Computed values

We ran r²SCAN on CaRhAu (space group Imma, #74) and found that its volume-specific absorption cross-section σ_abs/V of a small sphere in H₂O (400–700 nm) is 21 μm²/μm³ and its volume-specific absorption cross-section σ_abs/V of a small sphere in H₂O (700–1350 nm) is 4.3 μm²/μm³.

When K2MgPuSe4 (space group P2/m, #10) is calculated with r²SCAN+rVV10, the total magnetic moment per atom is 0.0 μ_B/atom.

We ran r²SCAN+U on Sr6Co3FeO12 (space group C2, #5) and found that its bandgap pressure coefficient αP is -15.0 meV/GPa, its calculated hydrostatic deformation potential of the gap (dE_g/dlnV) is 1.75 eV, its calculated slope of the minimum direct gap vs. ln(V/V0) is 0.57 eV, its fractional change in magnetic moment per fractional change in volume is 0.10 and its bulk modulus (K) is 117 GPa.

We ran r²SCAN+U on Ca2HoUO6 (space group R3, #146) and found that its site-projected moment m(U), neglecting 4f moments is 0.90 μ_B.

When K3ReF8 (space group P63mc, #186) is calculated with r²SCAN, the total magnetic moment per atom is 0.0 μ_B/atom.

We ran r²SCAN on Sc2RhAl8 (space group P4/mmm) and found that its reflection dip wavelength λ_dip is 720 nm and its minimum reflectance of the dip is 53 %.

When Mn2VSi (space group Fm-3m, #225) is calculated with r²SCAN, the bare intraband plasma frequency ħω_p is 3.18 eV, the lowest plasmon energy is 9.78 eV, the solar absorptance of an opaque sample is 45 %, the luminous transmittance of a 10 nm thick film is 11 % and the absorptive part ε2 of the interband dielectric function averaged from 800 to 2500 nm is 14.

When Li2CdPuCl8 (space group P2/m, #10) is calculated with r²SCAN+rVV10, the saturation magnetization is 0.16 T.

When RbZnP (space group P-6m2) is calculated with r²SCAN+rVV10, the modulus of rigidity is 29.0 GPa, the Young's modulus is 70.7 GPa, the Poisson ratio (ν) is 0.22, the D_calc is 3.93 g/cm^3, the bulk modulus (K) is 39.3 GPa and the universal anisotropy index A^U is 1.1.

When Mg3Pd2In4 (space group C2/m) is calculated with r²SCAN, the Vzz at the Pd nucleus is 2.36 ×10²¹ V/m², the Pd quadrupolar asymmetry parameter ηQ is 0.26, the magnitude of the Pd quadrupole coupling constant is 37.7 MHz and the max. NQR freq. (Pd) is 11.2 MHz.

When YScO2S (space group P4mm, #99) is calculated with r²SCAN, the formation energy per atom is -3.4 eV per atom.

We ran r²SCAN on the 119Sn nuclear gamma resonance (NGR) spectrum of Ca5Ga2Sn (space group I4/mcm, #140) and found that its tin isomer shift referenced to SnO2 or CaSnO3 is 1.84 mm/s, its quadrupole splitting (QS) at the Sn site is 0.13 mm/s, its Vzz at the Sn nucleus is -1.52 ×10²¹ V/m² and its Sn quadrupolar asymmetry parameter ηQ is 0.00.